Calculated properties

formula; space group; system; method; remark; result
amorphous In-Ga-O with In:Ga = 1:5; -; "O atom (bonded to 2 In and 2 Ga; 2.83 Å from the defect) at an O vacancy (charge 0; the missing O was bonded to 1 In and 2 Ga; nearest metals In at 1.4 Å, Ga at 1.5 Å, Ga at 2.5 Å, In at 3.4 Å and Ga at 3.6 Å)"; LAK on r2SCAN geometries; "such values missed their lab check; a learned potential made the glass"; ¹⁷O quadrupolar coupling constant C_Q 2.27 MHz
O vacancy with added 2 H near the interface of Hf0.5Zr0.5O2/SiO2 on Si(001); -; 0.1 Angstrom into the amorphous Hf₀.₅Zr₀.₅O₂ layer from interface 2, the first SiO₂–Hf₀.₅Zr₀.₅O₂ interface; DFT (r2SCAN); "one site in one model; includes a wider rearrangement of the stack; not checked against measurements"; "binding energy against dissociation into 2 free H atoms (positive = bound), with charge 0 conserved 5.61 eV; binding energy relative to 2 atomic H (positive if bound), EF = E_VBM + Eg of Si 5.61 eV"
amorphous In-Ga-O with In:Ga = 2:1; -; "O atom (bonded to 2 In and 2 Ga; 3.95 Å from the defect) at interstitial H (charge +1; as a hydroxyl; nearest metals In at 2.4 Å, In at 2.4 Å, In at 2.7 Å, Ga at 2.7 Å and Ga at 2.9 Å)"; LAK on r2SCAN geometries; "such values missed their lab check; a learned potential made the glass"; ¹⁷O quadrupolar coupling constant C_Q 2.92 MHz
amorphous Ga-Zn-O with Ga:Zn = 1:2; -; "O atom (bonded to 2 Ga and 2 Zn; 3.92 Å from the defect) at an O vacancy holding one H (charge -1; as H on metal; the missing O was bonded to 4 Zn; nearest metals Zn at 1.7 Å, Zn at 2.0 Å, Zn at 2.3 Å, Zn at 2.7 Å and Zn at 3.3 Å)"; DFT (r2SCAN); "such values missed their lab check; a learned potential made the glass; it may ionize in a larger cell; metals trap two of the electrons, and in HSE06 such forms are almost never as stable as charge +1; includes a lasting rearrangement of the glass"; "¹⁷O quadrupolar coupling constant C_Q -3.11 MHz; quadrupolar asymmetry parameter ηQ 0.14"
OH-terminated amorphous InGaZnO₄ (6.9 OH nm⁻²); -; reaction O-H* + InCp → O-In* + CpH (first ligand exchange), cell area 1.16 nm²; HSE06-D3(BJ)//r2SCAN+rVV10; "not checked against measurements; a ligand has slipped in that state; one patch of a glass that a learned potential made"; E(pre-reaction complex) − E(surface) − E(gas-phase reactant) -0.92 eV
Hf at the Σ9 (221)[1-10] symmetric tilt grain boundary in fcc Cu; -; substituting for Cu 0.5 Å from the boundary plane, one solute atom per 0.77 nm²; DFT (r2SCAN); this method missed its lab check; E_seg relative to a substitutional site in bulk Cu (negative if bound) 0.15 eV
freestanding (100)-oriented HfO₂ thin film 6 cation layers thick, cut from the ferroelectric orthorhombic Pca2_1 phase; -; polar axis along c, 1 × 2 lateral supercell, bare slab, 1 Zr_Hf substitutionals per 51 Å² cell, dopants in the second cation layer; r2SCAN on r2SCAN+rVV10 geometries; not checked against measurements; "solution energy (taking up monoclinic ZrO2 and giving off monoclinic HfO2) -0.036 eV per Zr; ΔE_vac(doped) − ΔE_vac(undoped) with ΔE_vac taken as dopant-side face minus far face -0.04 eV"
RhSi; Pnma; dissolved Sn, rich limits set by the pure elements or spontaneous vacancies, ignoring other compounds; RPBE on r2SCAN geometries; the same calculation in r2SCAN missed its lab check; "Rh-rich equilibrium activation enthalpy of diffusion via V_Si, with its most stable site as the zero of energy 2.20 eV; Si-rich equilibrium activation enthalpy of diffusion via V_Si, with its most stable site as the zero of energy 3.78 eV"
monoclinic Ga₂O₃; -; Mn substituting for Ga, charge -1, spin 5/2, on the Ga site with 6 O at a mean 2.00 Å, about Cs symmetry, nucleus: Ga with 4 O at 1.84 Å, 3.49 Å from the atom with the most spin, mean of 2 alike; DD-PBE0 on HSE06 geometries; -; "CQ(⁶⁹Ga) -15.6 MHz; atomic spin population (Voronoi partitioning) 0.002 electrons"
wurtzite ZnO; P6₃mc, No. 186; defect pair of Ag substituting for Zn and Mg substituting for Zn, charge 0, spin 1/2, about C1 symmetry, nucleus: Ag with 4 O at 2.08 to 2.29 Å, part of the defect and with the most spin; hybrid DFT (HSE06); "transition-metal guests' couplings missed their lab check; the orbital term is left out, and may be large"; "isotropic hyperfine coupling constant of ¹⁰⁷Ag 59.0 MHz; anisotropic ¹⁰⁷Ag hyperfine constant b (A∥ = a + 2b) -26.3 MHz"
Lu-doped InGaZnO₄ (R3m, 11.1% of Zn sites substituted, 1.4×10²¹ cm⁻³); -; periodically doped crystal, Ga and Zn segregated by layer, neutral dopants, cell held at the pristine r2SCAN size and shape, no spin-orbit interaction; DFT (r2SCAN); not checked against measurements; height of the Fermi level above the conduction band bottom in the undoped crystal with the same free-electron density and a uniform neutralising background 1.344 eV
planar-constrained hexagonal h-GaN with 12.5% of the cations replaced by Li and 12.5% by P; -; 0 GPa, Ga₃₆Li₆P₆N₄₈ quasirandom supercell, single configuration; r2SCAN+rVV10; -; "mean qB(Ga) 1.69 e; mean qB(P) 3.35 e; mean qB(Li) 0.88 e; mean qB(N) -1.79 e"
amorphous SiO₂ surface bearing 1.4 free OH groups per square nanometer; -; "etch step (*O)2SiF2 + HF(g) → (*O)SiF3 + *OH (HF breaking the Si-O back bond, with a neighbouring group of the surface as the proton's relay; once the site has reacted with 1 HF), attack on the 1.60 Å bond of the Si with pre-reaction bonds to F (1.58, 1.58 Å) and O (1.59, 1.60 Å), in a cell of 1.45 nm²"; HSE06-D3(BJ)//r2SCAN+rVV10; "r2SCAN+rVV10 missed its lab check on barriers; in some methods the barrier is that of a needless saddle; one patch of a glass that a learned potential made; one site of one small amorphous model; other bonds change too; the surface is metastable, as it has a lower form"; "E(TS) − E(adsorbed reactants) 1.44 eV; effective activation energy Ea,eff (greatest rise from any state to any later state) 1.44 eV"
the product complex of the gas-phase ligand exchange Rh(CH3)Cl2 + Al(CH3)3 → Rh(CH3)2Cl + Al(CH3)2Cl; -; triplet; PW6B95-D3(BJ)//ωB97X-D3(BJ); not checked against measurements; H(298 K) − ΣH(free reactants, 298 K) -194.9 kJ mol⁻¹
N_2O≡Si• dangling bond with added Cl, near the Si₂N₂O/Si(001) interface; -; within non-crystalline Si₂N₂O, 3.5 Å from interface no. 1; HISS; "one site in one model; shallow levels aren't counted; a lower structure may be missing"; defect charge stable across the Si bandgap 0.00 e
interstitial O atom in the vicinity of the a-HfO₂/a-In₃GaZn₂O₈ interface; -; in In₃GaZn₂O₈ (amorphous), d = 4.3 Å from interface 2, bonded neighbours 2 In + 2 Zn and 3 In + 1 Zn in charge states +2 and -2, respectively; DFT (r2SCAN); "one site in one model; a metastable level in HSE06; the glass itself may hold the carrier; the defect moves or rebonds away from this site; the same calculation in HSE06 missed its lab check"; defect level (+1/0) above EV of a-In₃GaZn₂O₈ 0.46 eV